Within r2SCAN+rVV10, initially unpassivated, dimerized silicon (100) in the buckled p(2×2) structure, after adsorbing 3.4 nitrogen atoms per nm² (surface area of 1.18 nm² per cell) (remark: a rebuilt layer, which a real surface needn't reach; from a provisional projection) is found to have an ICOHP_avg(N–Si) for introduced N bound to 3 Si (the highest of them more than 0.6 Å above that N) of -7.42 eV and a mean ICOBI per N–Si bond for added N coordinated to 3 Si and lying more than 0.6 Å below at least one of them of 0.81.